Calculated properties

interstitial O near the interface of SiO2 on 4H-SiC(11-20), 0.8 Å into the amorphous SiO2 from interface 1, bonded to 2 Si at charge +1, bonded to 2 Si at charge -2 by HSE06 (remark: one site in one model; its rebonding leaves an atom further out short of a bond; the defect moves or rebonds away from this site; not converged with the cell's size; its depth differs with its charge; this method missed its lab check) → effective correlation energy U_eff at charge state -1 0.99 eV